{"formula": "intermetallic RuCoNi", "sg": "P2₁/m", "xc": "r2SCAN+rVV10", "remark": "doubtful: it includes the strain energy of another functional's geometry", "ΔH_f [eV per atom]": 0.18}
{"formula": "WSSe", "sg": "P3̄m1", "case": "2D slab, layer count 3", "xc": "LDA", "remark": "doubtful", "ionization potential [eV]": 5.31}
{"formula": "wurtzite gallium monophosphide (112̄0)", "case": "7.8 Å thick layer", "xc": "MS2", "electron affinity (EA) [eV]": 3.77, "experiment": "GaP (cubic, F-43m): electron affinity = 4 eV"}
{"formula": "strontium lanthanum iodide (SrLaI₄)", "sg": "C2/c", "case": "(0 0 1) surface plane, 12.4 Å thick layer", "xc": "PBE", "surface formation energy [J/m2]": 0.25}
{"formula": "rutile molybdenum(IV) oxide (0 0 1)", "case": "6.4 Å thick layer", "xc": "PBEsol", "mean density of states in a window of roughly ±0.2 eV centred on E_F [states/eV per atom]": 0.325}
{"formula": "InAlNSb", "sg": "P3m1", "case": "neutral H interstitial, 36-atom cell, from the pure elements", "xc": "PBE", "ΔE_f [eV]": -0.26}
{"formula": "scheelite-type silver(I) perrhenate (0 0 1)", "case": "11.6 Å thick layer", "xc": "PBE", "ionization potential [eV]": 7.45}
{"formula": "intermetallic SrCa₂MgPb₂", "sg": "Pmn2₁", "xc": "PBEsol", "remark": "doubtful: it includes the strain energy of another functional's geometry", "ΔH_f [eV per atom]": -0.48}
{"formula": "SnGe₆Si", "sg": "P3m1", "case": "gallium incorporated on the tin sublattice, substituted fraction x = 1/4", "xc": "r2SCAN+rVV10", "remark": "doubtful", "mean density of states in a window of roughly ±0.4 eV centred on E_F [states/eV per atom]": 0.073}
{"formula": "niobium titanium silicide (NbTi₃Si₄)", "sg": "Pmmm", "case": "neutral missing niobium atom, 32-atom host supercell, chemical potentials taken from the elemental phases", "xc": "PET-OMAD-S (machine-learned potential)", "ΔE_f [eV]": 1.43}
{"formula": "Sc8Te", "sg": "P-62m", "xc": "r²SCAN", "ΔH_f [eV per atom]": -0.33}
{"formula": "β-gallium monoselenide", "case": "carbon incorporated on the gallium sublattice, substituted fraction x = 1/16", "xc": "optB88-vdW", "remark": "doubtful: the moment doesn't fit the electron count, so bands are partly filled on this k-mesh", "theoretical energy gap between occupied and unoccupied states [eV]": 0.000}